GaAl3Sb4 (I-42m), Te substituting for Sb, 1 in 20 by GGA-PBEsol (remark: doubtful) -> ΔE_sub 0.2 eV
W4Rh5Zn (P4/mmm) by r²SCAN -> DOS within ~0.2 eV of EF 0.440 states/eV per atom
Au8CuIn2(001) (#71), thickness t = 11.8 Å by HISS -> workfunction 4.5 eV
BeP2Rb4 (#166) by GGA-PBEsol -> lowest zone-center optical phonon frequency (negative if imaginary) 42.39 cm-1
AsIrZr (#187) by GGA-PBEsol -> Debye temperature (elastic) 349.8 K
ordered Cs0.5K0.25Rb0.25CaBi (#107) by GGA-PBEsol (remark: doubtful) -> mh* (harmonic average over directions) 3.948 m₀
monoclinic indium vanadate (#12), germanium replacing indium (site 2 of 2), 1 of 4 replaced by r²SCAN -> ΔE_sub 2.1 eV
ordered LaGa0.8Al0.2 (#123), neutral vacant gallium site (site 1 of 2), 40-atom supercell, referenced to the pure elements by r²SCAN -> formation energy E_f 1.3 eV
MgO4Ti2 (#227) by vdW-DF2 -> DOS within ~0.4 eV of EF 0.637 states/eV per atom, spin polarisation in the vicinity of the Fermi level 15.78 %, largest atomic spin magnetic moment 0.241 μ_B
BaIn3Bi2 (C2/m) by HSE (remark: doubtful: it includes the strain energy of another functional's geometry) -> formation energy per atom -0.4 eV/atom
AlGaMg3N4 (#9) by r²SCAN -> a-axis lattice constant 9.996 Å, unit-cell parameter b 7.230 Å, lattice parameter c 5.500 Å
AlPt2(100) (#62), thickness t = 5.4 Å by r²SCAN+SOC -> DOS within ~0.2 eV of EF 0.587 states/eV per atom
Cr4Fe (#12) by r²SCAN (remark: doubtful) -> formation energy per atom 0.3 eV/atom
Ag2Pt3(10-11) (#166), thickness t = 7.2 Å by vdW-DF-C09 (remark: doubtful: it includes the strain energy of another functional's geometry) -> γ_surf 2.2 J m-2
IrTa (#123), neutral vacant tantalum site, Ta-rich environment, 32 atoms per supercell by PET-MAD-S 1.6 (machine-learned potential) -> formation energy E_f 2.3 eV
TiRu2FeC (C2/m) by r²SCAN -> a-axis lattice constant 5.653 Å, unit-cell parameter b 5.652 Å, lattice parameter c 3.759 Å, density ρ 8.789 g cm⁻³, average nearest-neighbour interatomic distance 2.100 Å, average bond length from Ti to its 12 closest atoms 2.771 Å
O5RuW(100) (#51), thickness t = 7.7 Å by rev-vdW-DF2 -> DOS within ~0.2 eV of EF 0.407 states/eV per atom
filled skutterudite P12Ru4Tb, neutral vacant phosphorus site, 34-atom supercell, referenced to the pure elements by SevenNet-0 (machine-learned potential) -> formation energy E_f 1.2 eV
Ga3Sr2Zn6(10-10) (#189), thickness t = 20.0 Å by HSE (remark: doubtful: it includes the strain energy of another functional's geometry) -> γ_surf 0.7 J m-2
Mo2GaC (R3m), (11-20) surface, 7.5 Å film by r²SCAN -> DOS within ~0.2 eV of EF 0.648 states/eV per atom
rock-salt InN (Fm-3m), Ga substituting for In, 1 in 16 by r²SCAN -> a-axis lattice constant 4.632 Å, average distance from the dopant site to its 6 nearest neighbors 2.224 Å, relative variation of the volume per atom -1.485 %
La2Pt3Sn (P63/mmc), neutral Pt vacancy (next to 3 Pt), 36-atom cell by r²SCAN -> average nearest-neighbor outward relaxation at the defect site -0.221 Å, maximum host-atom displacement 0.223 Å
KRhTe2 (R3m), (11-20) surface, 8.2 Å film by HSE -> calculated minimum direct band gap 0.933 eV
Pd25Ge9 (P-3), Pt substituting for Pd (next to 3 Ge and 9 Pd), 1 in 25 by SevenNet-l3i5 (machine-learned potential) -> ΔE_sub 0.1 eV
AsS4SeZr4 (#8) by HSE -> calculated band gap Eg 0.0 eV
Pt4Cu3Sn (I4/mmm) by SevenNet-0 (machine-learned potential) -> V/N 15 Å3/atom
In5Ni2Zr (#12) by LDA -> DOS within ~0.4 eV of EF 0.379 states/eV per atom
YScTa2O8 (P2), neutral Ta vacancy (site 1 of 2), 24-atom cell by r²SCAN -> net spin magnetization integrated over the cell 5 μ_B, largest atomic spin magnetic moment 0.784 μ_B
Rh2NiAl3 (P4/mmm), (101) surface, 11.2 Å film by r²SCAN -> average nearest-neighbour interatomic distance 2.472 Å, film thickness measured between the outermost atomic centers 10.02 Å, smallest interatomic separation 2.356 Å
Co6Fe5Si(001) (#71), thickness t = 11.8 Å by HSE -> workfunction 4.8 eV
As2FeZr6 (#157) by r²SCAN+rVV10 -> DOS within ~0.4 eV of EF 0.860 states/eV per atom
ThIrAl (P-62m) by GGA-PBEsol -> DOS within ~0.2 eV of EF 0.586 states/eV per atom